DFT results

Ge$_2$O$_6$Pb in P321 was studied in r²SCAN, where its formation enthalpy equals -1.52 eV/atom.
selenium monosulfide in P4/nmm was studied in r2SCAN+rVV10, where its formation enthalpy equals 0.21 eV/atom.
Within r2SCAN+U, MnScO3 in P63cm is found to have a formation enthalpy of -3.00 eV/atom.
CaCoO$_6$Ti$_2$ in P4$_2$/nmc was studied in HSE, where its formation enthalpy equals -2.89 eV/atom.